When the reaction Al(C2H5)3Br* → Al(C2H5)2Br* + C2H5* on Al-terminated γ-TiAl(110) is calculated with r2SCAN+rVV10//rev-vdW-DF2 (remark: the same calculation in rev-vdW-DF2 missed its lab check; only an estimate, as no saddle converged; the slab's lower magnetic state isn't used; further bonds break past the saddle), the energy barrier for the surface reaction from the adsorbed initial state is 0.50 eV. We ran HSE06-D3(BJ)//r2SCAN+rVV10 on the reaction Al* + H(Me2amd)(g) → Al(Me2amd)* + H* (on O) (Me2amd = N,N'-dimethylacetamidinate) at a top Al atom (originally bonded to 3 O) on clean α-Al2O3(0001) (cell area 1.37 nm²) (remark: not checked against measurements; a state may be metastable) and found that its reaction energy for uptake of the ligand is -2.55 eV. When the vacancy-zirconium pair (V(O)–Zr(Hf)) in m-HfO2 (charge +2, on the O site with 3 Hf at 2.04 to 2.14 Å, atom: O with 2 Hf at 2.03 to 2.15 Å and 1 Zr at 2.12 Å, 2.1 Å from the defect) is calculated with r2SCAN ΔSCF (remark: such values missed their lab check), the O 1s core-level shift relative to the same site in the perfect crystal is 0.66 eV, the O 1s XPS chemical shift vs. the mean of all oxygen sites in the defect-free crystal is 0.42 eV, the initial-state contribution to the O 1s core-level shift relative to the same site in the perfect crystal is 0.75 eV and the core-hole screening component of the oxygen 1s XPS chemical shift vs. the same crystallographic site in the defect-free crystal is -0.09 eV. We ran PBE0-D3(BJ) on the gas-phase reaction TiCl3(OMe) → TiCl2(OMe) + Cl and found that its Ti-Cl bond length to the leaving ligand in the reactant is 2.189 Å, its total Wiberg-Mayer bond order to the dissociating ligand is 0.99, its inverse compliance constant of the breaking bond is 247 N/m, its q_Bader(LG), reactant (LG = leaving group) is -0.57 e and its electronic dissociation energy to frozen fragments is 426 kJ mol⁻¹.